DFT results

r2SCAN with HSE06 band edges predicts that amorphous SiO₂ covered by NiSc (remark: a learned potential made the glass; doubtful) has a p-SBH of 5.882 eV. r2SCAN gives amorphous Al₂O₃ covered by largely disordered Lu₃Zn (remark: a learned potential made the glass) a work function of the metal surface exposed by separating the interface of 3.105 eV and a work of separation with slabs frozen at the interface geometry of 4.257 J m⁻². r2SCAN+rVV10 with HSE06 band edges gives hexagonal AlN (10-10) on a tetragonal SnO₂ (100) substrate a VBO (AlN relative to SnO₂) of 0.51 eV and a CBO (AlN relative to SnO₂) of 3.30 eV. dielectric-dependent PBE0 gives amorphous Sc0.8Ti0.2O1.6 on Si (remark: a learned potential made the glass; this method failed its lab check) a calculated dielectric film band gap (Eg) of 5.537 eV. r2SCAN+rVV10 predicts that ilmenite-type CaSnO₃ (0001) covered by hexagonal ScB₂ (0001) has a shortest film–substrate distance of 2.08 angstrom and a dipole-induced potential shift at the interface of 4.10 eV. r2SCAN+rVV10 predicts that tetragonal InGaP₂ (001) [zincblende (100)] covered by hexagonal Tb (10-10) (remark: this method failed a lab check: work of separation) has an interface separation energy of 2.66 J m⁻². r2SCAN+rVV10 gives I4/mmm NbGa3(101) on P63/mmc C(0001) an interface separation energy of 0.37 J m⁻², a shortest film–substrate distance of 3.23 angstrom and a Φ(NbGa₃) − Φ(C) of -0.05 eV. r2SCAN+rVV10 predicts that cubic GaSb (110) covered by hexagonal Pt₂Si₃ (0001) (remark: this method failed a lab check: work of separation) has an interface separation energy of 1.36 J m⁻².